{"compound": "gas-phase reaction Zn(NMe2)(OiPr) → Zn(NMe2) + OiPr", "method": "ωB97M-V//PBE0-D3(BJ)", "remark": "not checked against measurements", "bond dissociation enthalpy (BDE) at 298 K [kJ/mol]": 363.4, "ΔG (298 K, 1 bar) [kJ/mol]": 313, "ΔG (500 K, 1 bar) [kJ/mol]": 274, "ΔG (700 K, 1 bar) [kJ/mol]": 235}
{"compound": "gas-phase reaction YCl2(OEt) → YCl2 + OEt", "method": "ωB97M(2)//PBE0-D3(BJ)", "remark": "not checked against measurements", "bond dissociation enthalpy (BDE) at 298 K [kJ/mol]": 487.6}